Q: What does DFT (PBEsol) give for BeHg₄S₃Te₂ in R3m, rhombohedral?
A: The min. optical phonon freq. at Γ (imag. as negative) is 18.83 cm⁻¹.

Task: estimate the PET-OMAD-S (machine-learned potential) result for WTa₂Al in P4₂/mmc, tetragonal.
Answer: min. optical phonon freq. at Γ (imag. as negative) 86.50 cm⁻¹

Q: What does DFT (PBEsol) give for MgZr4Cu in P4/mmm?
A: The min. optical phonon freq. at Γ (imag. as negative) is 71.27 cm⁻¹, the phonon-limited in-plane resistivity ρ_ab at 300 K is 52.97 μΩ-cm, the phonon-limited electrical resistivity ρ_c at 300 K is 98.51 μΩ-cm, the total EPC strength λ is 0.504 and the mean free path of electrons at 300 K is 4.230 nm.

Q: What does rVV10 give for Pb₂ZnO₂Br₂ in C2/m, monoclinic?
A: The min. optical phonon freq. at Γ (imag. as negative) is 58.30 cm⁻¹.

Q: What does DFT (PBEsol) give for Ti₃MnFe₂ in P4/mmm, tetragonal (at 4 GPa)?
A: The min. optical phonon freq. at Γ (imag. as negative) is 116.2 cm⁻¹.

Task: estimate the DFT (r2SCAN) result for PbZn₃Se₂Te₂ in Amm2, orthorhombic (on the lattice of PbCd3Se2Te2).
Answer: min. optical phonon freq. at Γ (imag. as negative) -55.44 cm⁻¹, average high-frequency dielectric constant 8.562 and mean long-wavelength refractive index 2.926

Task: estimate the SevenNet-0 (machine-learned potential) result for Ti3Cr2 in R-3m (remark: doubtful: it relaxed to a cell whose proportions differ from the given one's by over 8%).
Answer: min. optical phonon freq. at Γ (imag. as negative) 113.7 cm⁻¹

Q: What does DFT (r2SCAN) give for Pt2Mo-type VNi₂ in Immm, orthorhombic (+2% uniaxial strain along [001])?
A: The min. optical phonon freq. at Γ (imag. as negative) is 193.9 cm⁻¹.

Task: estimate the r2SCAN+D3(BJ)-ATM result for LaZrTaO₆ in P3̄1c, trigonal (on the lattice of LaTiTaO6).
Answer: min. optical phonon freq. at Γ (imag. as negative) 57.14 cm⁻¹, average high-frequency dielectric constant 4.232, mean long-wavelength refractive index 2.057 and n_e − n_o -0.124

Q: What does DFT (PBEsol) give for Ir4Ni in Immm?
A: The min. optical phonon freq. at Γ (imag. as negative) is 106.6 cm⁻¹.

Q: What does DFT (PBEsol) give for Ba2CdIn2O6 in C2/m?
A: The min. optical phonon freq. at Γ (imag. as negative) is -116.9 cm⁻¹.

Task: estimate the DFT (r2SCAN) result for TiGaB in P-6m2 (+1% biaxial strain in the (0001) plane).
Answer: min. optical phonon freq. at Γ (imag. as negative) 109.0 cm⁻¹

Q: What does DFT (PBEsol) give for ZnPb₅Se₆ in C2/m, monoclinic (on the lattice of CdPb5Se6)?
A: The min. optical phonon freq. at Γ (imag. as negative) is -65.52 cm⁻¹.

Q: What does DFT (PBEsol) give for Cd4SnTe5 in Immm (on the lattice of Pb4SnTe5)?
A: The min. optical phonon freq. at Γ (imag. as negative) is -48.52 cm⁻¹.

Task: estimate the DFT (PBEsol) result for Ag₂Si in R3̄m, rhombohedral.
Answer: min. optical phonon freq. at Γ (imag. as negative) 48.40 cm⁻¹

Q: What does DFT (PBEsol) give for InGaAl₂P₄ in P4̄2m, tetragonal?
A: The min. optical phonon freq. at Γ (imag. as negative) is 76.88 cm⁻¹, the average high-frequency dielectric constant is 9.541, the directionally averaged lattice thermal conductivity κ_L at 300 K is 31.44 W/m-K, the lattice contribution to the thermal conductivity normal to the c axis at 300 K is 33.52 W/m-K, the lattice thermal conductivity in the c direction at 300 K is 27.29 W/m-K and the mean phonon thermal conductivity κ_ph at 300 K, excluding phonon-isotope scattering is 31.74 W/m-K.

Task: estimate the rVV10 result for W4S3Se5 in P3m1 (-2.4% biaxial strain in the (0001) plane).
Answer: min. optical phonon freq. at Γ (imag. as negative) 15.37 cm⁻¹

Q: What does PET-OMAD-S (machine-learned potential) give for CrB-type NbB in Cmcm (+4.5% shear strain between [001] and [010])?
A: The min. optical phonon freq. at Γ (imag. as negative) is 201.8 cm⁻¹.

Task: estimate the DFT (PBEsol) result for Ga₂AlPAs₂ in P3m1, trigonal.
Answer: min. optical phonon freq. at Γ (imag. as negative) 55.13 cm⁻¹

Q: What does PET-MAD-S 1.6 (machine-learned potential) give for In₅PSb₄ in Imm2, orthorhombic?
A: The min. optical phonon freq. at Γ (imag. as negative) is 38.14 cm⁻¹, the directionally averaged lattice thermal conductivity κ_L at 300 K is 9.396 W/m-K and the mean phonon thermal conductivity κ_ph at 300 K, excluding phonon-isotope scattering is 9.429 W/m-K.

Q: What does DFT (PBEsol) give for Ba₄AlGa₃O₁₀ in Fmm2, orthorhombic?
A: The min. optical phonon freq. at Γ (imag. as negative) is -202.3 cm⁻¹.

Q: What does SevenNet-l3i5 (machine-learned potential) give for TaNbAsP in Pmm2?
A: The min. optical phonon freq. at Γ (imag. as negative) is 62.62 cm⁻¹.

Q: What does DFT (r2SCAN) give for 15R-SiC (+1.6% uniaxial strain along [11-20])?
A: The min. optical phonon freq. at Γ (imag. as negative) is 169.1 cm⁻¹.

Task: estimate the PET-OMAD-S+D3(BJ) (machine-learned potential) result for γ-H₄NBr in P4/nmm, tetragonal (+1.5% uniaxial strain along [100], other dimensions held).
Answer: min. optical phonon freq. at Γ (imag. as negative) 65.83 cm⁻¹